Compound; Symmetry; System; Functional; Result
BaAuO2; C2/m; at 600 K; r2SCAN meta-GGA; "phonon thermal conductivity (κph) 1.8 W/m-K; isotopically pure lattice thermal conductivity 1.8 W/m-K; lattice thermal conductivity at a grain size of 100 nm 1.5 W/m-K; lattice thermal diffusivity αL 0.81 mm²/s; constant-volume heat capacity 2.20 MJ/(m³ K); anharmonic phonon linewidth as a percentage of phonon frequency (weighted by heat capacity) 7.2"
Sr2Mn3O8; C2/m, No. 12; for T = 600 K; r²SCAN+U; "phonon thermal conductivity (κph) 5.6 W/m-K; isotopically pure lattice thermal conductivity 5.6 W/m-K; lattice thermal conductivity at a grain size of 100 nm 4.0 W/m-K; lattice thermal diffusivity αL 1.8 mm²/s; constant-volume heat capacity 3.06 MJ/(m³ K); anharmonic phonon linewidth as a percentage of phonon frequency (weighted by heat capacity) 2.3"
La3BeAlS7; P63; at 600 K; r2SCAN meta-GGA; "lattice thermal conductivity κL in the a direction 1.0 W/m-K; b-axis lattice thermal conductivity 1.0 W/m-K; lattice thermal conductivity along [001] 1.8 W/m-K"
CuMn2(PO4)3; P-1, No. 2; for T = 300 K; r²SCAN+U; "phonon thermal conductivity (κph) 1.6 W/m-K; isotopically pure lattice thermal conductivity 1.6 W/m-K; lattice thermal conductivity at a grain size of 100 nm 1.6 W/m-K; lattice thermal diffusivity αL 0.69 mm²/s; constant-volume heat capacity 2.35 MJ/(m³ K); anharmonic phonon linewidth as a percentage of phonon frequency (weighted by heat capacity) 4.4"
NaNdO2; I41/amd, No. 141; for T = 300 K; r2SCAN meta-GGA; "phonon thermal conductivity (κph) 5.8 W/m-K; isotopically pure lattice thermal conductivity 5.8 W/m-K; lattice thermal conductivity at a grain size of 100 nm 3.6 W/m-K; lattice thermal diffusivity αL 2.5 mm²/s; constant-volume heat capacity 2.32 MJ/(m³ K); anharmonic phonon linewidth as a percentage of phonon frequency (weighted by heat capacity) 3.0"
SrP; P-62m, No. 189; for T = 300 K; r²SCAN+rVV10; "lattice thermal conductivity κL in the a direction 5.6 W/m-K; b-axis lattice thermal conductivity 5.6 W/m-K; lattice thermal conductivity along [001] 6.0 W/m-K"
ε-Bi2O3; Pccn, No. 56; for T = 300 K; r2SCAN meta-GGA; "phonon thermal conductivity (κph) 1.7 W/m-K; isotopically pure lattice thermal conductivity 1.7 W/m-K; lattice thermal conductivity at a grain size of 100 nm 1.4 W/m-K; lattice thermal diffusivity αL 0.91 mm²/s; constant-volume heat capacity 1.90 MJ/(m³ K); anharmonic phonon linewidth as a percentage of phonon frequency (weighted by heat capacity) 4.4"
MgTiTeO6; P-31c, No. 163; for T = 600 K; r2SCAN meta-GGA; "lattice thermal conductivity κL in the a direction 4.0 W/m-K; b-axis lattice thermal conductivity 4.0 W/m-K; lattice thermal conductivity along [001] 2.6 W/m-K"
CuGaSiSe4; I-4, No. 82; for T = 600 K; r2SCAN meta-GGA; "phonon thermal conductivity (κph) 3.3 W/m-K; isotopically pure lattice thermal conductivity 3.3 W/m-K; lattice thermal conductivity at a grain size of 100 nm 2.0 W/m-K; lattice thermal diffusivity αL 1.9 mm²/s; constant-volume heat capacity 1.74 MJ/(m³ K); anharmonic phonon linewidth as a percentage of phonon frequency (weighted by heat capacity) 3.6"
ordered Mg0.5Hg0.5Te; R3m, No. 160; for T = 300 K; r²SCAN+rVV10; "phonon thermal conductivity (κph) 1.6 W/m-K; isotopically pure lattice thermal conductivity 1.6 W/m-K; lattice thermal conductivity at a grain size of 100 nm 1.1 W/m-K; lattice thermal diffusivity αL 1.3 mm²/s; constant-volume heat capacity 1.17 MJ/(m³ K); anharmonic phonon linewidth as a percentage of phonon frequency (weighted by heat capacity) 5.8"
scottyite (BaCu2Si2O7); -; for T = 600 K; r2SCAN meta-GGA; "phonon thermal conductivity (κph) 2.0 W/m-K; isotopically pure lattice thermal conductivity 2.0 W/m-K; lattice thermal conductivity at a grain size of 100 nm 1.8 W/m-K; lattice thermal diffusivity αL 0.70 mm²/s; constant-volume heat capacity 2.83 MJ/(m³ K); anharmonic phonon linewidth as a percentage of phonon frequency (weighted by heat capacity) 3.6"
NiGaS2; I212121, No. 24; for T = 600 K; r2SCAN meta-GGA; "lattice thermal conductivity κL in the a direction 1.9 W/m-K; b-axis lattice thermal conductivity 1.8 W/m-K; lattice thermal conductivity along [001] 1.8 W/m-K"
Cu3ScS3; R-3, No. 148; for T = 300 K; r2SCAN meta-GGA; "phonon thermal conductivity (κph) 1.3 W/m-K; isotopically pure lattice thermal conductivity 1.3 W/m-K; lattice thermal conductivity at a grain size of 100 nm 1.0 W/m-K; lattice thermal diffusivity αL 0.54 mm²/s; constant-volume heat capacity 2.36 MJ/(m³ K); anharmonic phonon linewidth as a percentage of phonon frequency (weighted by heat capacity) 6.8"
Sr5V3O12(O2); P63/m, No. 176; for T = 300 K; r2SCAN meta-GGA; "phonon thermal conductivity (κph) 1.1 W/m-K; isotopically pure lattice thermal conductivity 1.1 W/m-K; lattice thermal conductivity at a grain size of 100 nm 1.0 W/m-K; lattice thermal diffusivity αL 0.52 mm²/s; constant-volume heat capacity 2.18 MJ/(m³ K); anharmonic phonon linewidth as a percentage of phonon frequency (weighted by heat capacity) 7.7"
BaMnRhO6; P312, No. 149; for T = 300 K; r2SCAN meta-GGA; "phonon thermal conductivity (κph) 5.3 W/m-K; isotopically pure lattice thermal conductivity 5.3 W/m-K; lattice thermal conductivity at a grain size of 100 nm 4.3 W/m-K; lattice thermal diffusivity αL 2.4 mm²/s; constant-volume heat capacity 2.22 MJ/(m³ K); anharmonic phonon linewidth as a percentage of phonon frequency (weighted by heat capacity) 1.4"
Ni5(SeO3)4Br2; P-1; at 300 K; r²SCAN+U; "lattice thermal conductivity κL in the a direction 3.0 W/m-K; b-axis lattice thermal conductivity 2.5 W/m-K; lattice thermal conductivity along [001] 1.6 W/m-K"